DFT results

Sc3Hf3Ti2N8 (R-3m) | SevenNet-0 (machine-learned potential) | shear modulus (Hill average): 109.6 GPa | Young's modulus (Hill average): 287.2 GPa | elastic constant C11: 396.0 GPa | elastic constant C12: 175.5 GPa | elastic constant C13: 192.4 GPa | elastic constant C33: 364.7 GPa
Ba4SO3 (P-43m) | BEEF-vdW | shear modulus (Hill average): 5.71 GPa | Young's modulus (Hill average): 16.36 GPa | highest zone-centre vibration of the computed cell: 331.3 cm⁻¹ | energy of mixing from BaO and BaS in the F-43m structure: 48.66 meV/atom | Poisson's ratio (Hill average): 0.432 | longitudinal speed of sound in a polycrystal: 3.329 km/s
In2AlTe3 (C2/m) | SevenNet-l3i5+D3(BJ) (machine-learned potential) | shear modulus (Hill average): 10.66 GPa | Young's modulus (Hill average): 27.51 GPa | highest zone-centre vibration of the computed cell: 322.5 cm⁻¹ | Poisson's ratio (Hill average): 0.290
Co3SiGe3 (Cm) | SevenNet-0 (machine-learned potential) | shear modulus (Hill average): 38.32 GPa | Young's modulus (Hill average): 104.8 GPa | highest zone-centre vibration of the computed cell: 339.1 cm⁻¹ | Poisson's ratio (Hill average): 0.367 | longitudinal speed of sound in a polycrystal: 5.012 km/s | transverse speed of sound in a polycrystal: 2.296 km/s
ordered BaSe1.5S0.5 (P1) | PBEsol | shear modulus (Hill average): 10.32 GPa | Young's modulus (Hill average): 28.34 GPa | Poisson's ratio (Hill average): 0.372
Ti2Ni2CuAl5 (P4/mbm) | EAM (force field) | shear modulus (Hill average): 18.99 GPa | Young's modulus (Hill average): 52.89 GPa | elastic constant C11: 91.20 GPa | elastic constant C12: 78.29 GPa | elastic constant C13: 68.58 GPa | elastic constant C33: 126.8 GPa
Fe3Co2Ni7 (Pmmm) | MACE-MPA-0 (machine-learned potential) | shear modulus (Hill average): 99.88 GPa | Young's modulus (Hill average): 256.9 GPa | Poisson's ratio (Hill average): 0.286
Th3Pt4 (R-3) | PET-OMat-S (machine-learned potential) | shear modulus (Hill average): 24.83 GPa | Young's modulus (Hill average): 69.94 GPa | elastic constant C11: 151.2 GPa | elastic constant C12: 107.8 GPa | elastic constant C13: 112.7 GPa | elastic constant C33: 178.4 GPa